Calculated properties

Calculations on NbWSe$_{4}$ in P$\bar{6}$m2 with PBE+D3(BJ) yield a volumetric mass density of 8.004 g/cc, a mean nearest-neighbor separation of 2.564 Å, a lattice parameter a of 3.349 Å, a lattice parameter c of 12.66 Å and an avg. NN distance at the Se site (3 neighbors) of 2.564 Å.
With PBE, we obtain for C$_{3}$Si$_{5}$ in C2/c a volumetric mass density of 2.828 g/cc, a mean nearest-neighbor separation of 1.835 Å, a lattice parameter a of 6.731 Å, a cell parameter along the b axis of 9.322 Å, a lattice parameter c of 7.412 Å and a β (conventional cell) of 117.0 °.
With PBEsol, we obtain for La$_{2}$AlNiO$_{6}$ in P4/mmm a volumetric mass density of 7.082 g/cc, a mean nearest-neighbor separation of 2.035 Å, a lattice parameter a of 3.789 Å, a lattice parameter c of 7.503 Å and an avg. NN distance at the Al site (6 neighbors) of 1.891 Å.
With PBEsol, we obtain for LuInGa$_{2}$O$_{6}$ in P$\bar{3}$m1 a volumetric mass density of 7.490 g/cc, a mean nearest-neighbor separation of 1.988 Å and a lattice parameter a of 3.372 Å.
Calculations on InB$_{2}$Sb$_{3}$ in P3m1 (pressurized to 1.5 GPa) with r2SCAN yield a volumetric mass density of 6.074 g/cc, a mean nearest-neighbor separation of 2.362 Å and an avg. NN distance at the B site (4 neighbors) of 2.230 Å.
With PBEsol, we obtain for wurtzite CdS in P63mc a volumetric mass density of 4.873 g/cc, a mean nearest-neighbor separation of 2.518 Å, a lattice parameter a of 4.119 Å, a lattice parameter c of 6.703 Å and an avg. NN distance at the S site (4 neighbors) of 2.519 Å. When it is measured, the density is 4.82 g/cm³ (300 K) and a = 4.14, c = 6.71 Å (hexagonal).
Calculations on PbCaTi$_{2}$O$_{6}$ in R3m with PBEsol yield a volumetric mass density of 6.119 g/cc, a mean nearest-neighbor separation of 1.984 Å, a lattice parameter a of 5.496 Å, a lattice parameter c of 13.67 Å and an avg. NN distance at the Pb site (12 neighbors) of 2.773 Å.
With PBEsol, we obtain for mercuric sulfate (HgSO$_{4}$) in F$\bar{4}$3m a volumetric mass density of 3.294 g/cc, a mean nearest-neighbor separation of 1.594 Å, a lattice parameter a of 8.426 Å and an avg. NN distance at the Hg site (4 neighbors) of 2.170 Å. Measurements on HgSO4 (Pmn21) find a density of 6.47 g/cm³.
Calculations on PdFeTe$_{2}$Se$_{2}$ in P2/m with PBEsol yield a volumetric mass density of 7.635 g/cc, a mean nearest-neighbor separation of 2.450 Å, a lattice parameter a of 5.308 Å, a cell parameter along the b axis of 3.511 Å, a lattice parameter c of 6.715 Å and a β (conventional cell) of 90.06 °.
With PBEsol, we obtain for ZrAs in Fm-3m a volumetric mass density of 6.999 g/cc, a mean nearest-neighbor separation of 2.701 Å, a lattice parameter a of 5.402 Å and an avg. NN distance at the As site (6 neighbors) of 2.701 Å. When ZrAs (Fm-3m) is measured, a = 5.434 Å (B1).
Calculations on GeBi$_{2}$Se$_{2}$Te$_{2}$ in Imm2 with PBEsol yield a volumetric mass density of 7.127 g/cc, a mean nearest-neighbor separation of 2.778 Å, a lattice parameter a of 5.911 Å, a cell parameter along the b axis of 5.988 Å, a lattice parameter c of 11.90 Å and an average distance from the Bi site to its first coordination shell of 2.969 Å.
Calculations on Lu$_{2}$InGaO$_{6}$ in P$\bar{3}$m1 with PBEsol yield a volumetric mass density of 7.799 g/cc, a mean nearest-neighbor separation of 2.139 Å, a lattice parameter a of 3.501 Å, a lattice parameter c of 12.65 Å and an avg. NN distance at the Lu site (5 neighbors) of 2.104 Å.
Calculations on KAuBr$_{2}$ in P$\bar{3}$m1 with PBE yield a volumetric mass density of 5.393 g/cc, a mean nearest-neighbor separation of 3.045 Å, a lattice parameter a of 4.420 Å, a lattice parameter c of 7.204 Å and an avg. NN distance at the Au site (6 neighbors) of 2.956 Å.
Calculations on Sc2Ge2Te5 in P3m1 (P3m1 order with 36% unlike pairs) with rev-vdW-DF2 yield a volumetric mass density of 5.621 g/cc, a mean nearest-neighbor separation of 2.858 Å, a lattice parameter a of 4.094 Å and a lattice parameter c of 35.54 Å.
With PBE, we obtain for cadmium indium selenide (CdIn$_{2}$Se$_{4}$) in Ama2 a volumetric mass density of 5.112 g/cc, a mean nearest-neighbor separation of 2.624 Å, a lattice parameter a of 8.492 Å, a cell parameter along the b axis of 8.484 Å and a lattice parameter c of 11.87 Å. As measured, CdIn2Se4 (P-42m) has a density of 5.54 g/cm³ (direct experimental density, not x-ray).
With r2SCAN, we obtain for C15 ZrMo$_{2}$ in Fd$\bar{3}$m (-0.8% biaxial strain parallel to (001)) a volumetric mass density of 8.652 g/cc, a mean nearest-neighbor separation of 2.818 Å, a minimum distance from Mo to its nearest neighbors of 2.663 Å, a longest center-to-vertex distance in the Mo coordination polyhedron of 2.686 Å and an out-of-plane strain ε$_{⊥}$ for the (001) orientation of 0.954 %. Experimentally, unstrained ZrMo2 (C15 Laves, Fd-3m) has a density of 8605 kg/m³, or 8.605 g/cm³ (polycrystal, X-ray density).
Calculations on C15 ZrV$_{2}$ in Fd$\bar{3}$m (-0.5% biaxial strain parallel to (110)) with PBEsol yield a volumetric mass density of 6.732 g/cc, a mean nearest-neighbor separation of 2.701 Å, a minimum distance from V to its nearest neighbors of 2.552 Å, a longest center-to-vertex distance in the V coordination polyhedron of 2.586 Å and an out-of-plane strain ε$_{⊥}$ for the (110) orientation of 0.833 %. In experiments on unstrained ZrV2 (Fd-3m), the density is 6.4 g/cm³.
Calculations on NiPdMn2Co4O8 in C2/m with PBE yield a volumetric mass density of 6.440 g/cc, a mean nearest-neighbor separation of 1.902 Å, a lattice parameter a of 9.870 Å, a cell parameter along the b axis of 5.750 Å, a lattice parameter c of 6.676 Å and a β (conventional cell) of 119.6 °.
With PBEsol, we obtain for TiMoGe in P3m1 a volumetric mass density of 7.422 g/cc, a mean nearest-neighbor separation of 2.600 Å, a lattice parameter a of 3.107 Å, a lattice parameter c of 5.794 Å and an avg. NN distance at the Ge site (6 neighbors) of 2.636 Å.
With PBE, we obtain for tetragonal barium titanium oxide in P4mm a volumetric mass density of 5.796 g/cc, a mean nearest-neighbor separation of 2.087 Å, a lattice parameter a of 3.986 Å, a lattice parameter c of 4.206 Å and an avg. NN distance at the Ba site (4 neighbors) of 2.807 Å. Experiment gives it a density of 6.08 g/cm³ (tetragonal, 293 K) and a = 3.989, c = 4.029 Å (tetragonal perovskite type).
With r2SCAN, we obtain for ordered Ga$_{0.875}$In$_{0.125}$N in Cmmm a volumetric mass density of 7.519 g/cc, a mean nearest-neighbor separation of 2.081 Å, a lattice parameter a of 6.072 Å, a cell parameter along the b axis of 17.18 Å, a lattice parameter c of 3.028 Å and an avg. NN distance at the Ga site (6 neighbors) of 2.133 Å.
Calculations on CrMoO$_{6}$ in P4/mbm with r2SCAN yield a volumetric mass density of 4.163 g/cc, a mean nearest-neighbor separation of 1.839 Å, a lattice parameter a of 5.133 Å, a lattice parameter c of 7.387 Å and an avg. NN distance at the Cr site (6 neighbors) of 1.813 Å.
Calculations on ordered In$_{0.5}$Al$_{0.5}$N in P3m1 with PBEsol yield a volumetric mass density of 5.463 g/cc, a mean nearest-neighbor separation of 1.953 Å, a lattice parameter a of 3.307 Å, a lattice parameter c of 5.449 Å and an avg. NN distance at the In site (4 neighbors) of 2.116 Å.
With PBE, we obtain for RhAgCu4 in Cm a volumetric mass density of 9.601 g/cc, a mean nearest-neighbor separation of 2.582 Å, a lattice parameter a of 8.459 Å, a cell parameter along the b axis of 3.772 Å, a lattice parameter c of 5.330 Å and a β (conventional cell) of 109.0 °.
Calculations on B2 rhodium aluminide with PBE yield a volumetric mass density of 7.983 g/cc, a mean nearest-neighbor separation of 2.599 Å, a lattice parameter a of 3.001 Å and an avg. NN distance at the Rh site (8 neighbors) of 2.599 Å. In experiments on it, the density is 8.1 g/cm³ (X-ray) and a = 2.99 Å (CsCl type).
With PBEsol, we obtain for Ni$_{3}$Au$_{3}$Sn$_{2}$ in R$\bar{3}$m a volumetric mass density of 13.17 g/cc, a mean nearest-neighbor separation of 2.582 Å, a lattice parameter a of 4.311 Å, a lattice parameter c of 23.61 Å and an average distance from the Ni site to its first coordination shell of 2.699 Å.
With PBE, we obtain for Ta$_{2}$WC$_{3}$ in P$\bar{3}$m1 a volumetric mass density of 14.67 g/cc, a mean nearest-neighbor separation of 2.216 Å, a lattice parameter a of 3.143 Å, a lattice parameter c of 7.700 Å and an avg. NN distance at the W site (6 neighbors) of 2.202 Å.
With LDA, we obtain for Mn$_{2}$PdAu in Fm$\bar{3}$m (remark: not the ground state) a volumetric mass density of 11.76 g/cc, a mean nearest-neighbor separation of 2.666 Å, a lattice parameter a of 6.157 Å and an avg. NN distance at the Mn site (8 neighbors) of 2.666 Å.
Calculations on ordered Nb$_{0.5}$Ta$_{0.5}$Al$_{5}$ in R$\bar{3}$ with r2SCAN yield a volumetric mass density of 4.715 g/cc, a mean nearest-neighbor separation of 2.734 Å, a lattice parameter a of 5.002 Å, a lattice parameter c of 26.52 Å and an avg. NN distance at the Ta site (12 neighbors) of 2.822 Å.
Calculations on Sc$_{3}$TiN$_{4}$ in Pm$\bar{3}$m (-0.75% biaxial strain parallel to (110)) with PBE yield a volumetric mass density of 4.572 g/cc, a mean nearest-neighbor separation of 2.205 Å, a minimum distance from Sc to its nearest neighbors of 2.205 Å, a longest center-to-vertex distance in the Sc coordination polyhedron of 2.217 Å and an out-of-plane strain ε$_{⊥}$ for the (110) orientation of 0.368 %.
Calculations on Sn$_{2}$HfTiO$_{6}$ in Pmm2 with PBE yield a volumetric mass density of 6.642 g/cc, a mean nearest-neighbor separation of 2.012 Å, a lattice parameter a of 3.980 Å, a cell parameter along the b axis of 7.882 Å, a lattice parameter c of 4.462 Å and an avg. NN distance at the Sn site (4 neighbors) of 2.421 Å.
Calculations on HfMoTiO6 in P3m1 with LDA yield a volumetric mass density of 8.038 g/cc, a mean nearest-neighbor separation of 2.070 Å, a lattice parameter a of 3.440 Å, a lattice parameter c of 8.430 Å and an avg. NN distance at the Mo site (8 neighbors) of 2.098 Å.